| formula | case | theory | remark | base-10 logarithm of the binding constant K at 25 °C |
|---|---|---|---|---|
| the aqueous equilibrium [Pb(C3H4N2)(H2O)3]²⁺ + C3H4N2 ⇌ [Pb(C3H4N2)2(H2O)2]²⁺ + H2O | ligand, in any protonation state: imidazole | r2SCAN-D4/SMD//B3LYP-D4 with 12 explicit outer waters | the same calculation in ωB97M-V/SMD missed its lab check; the method's mean absolute error on like measurements is 2.9 log units | -0.1 |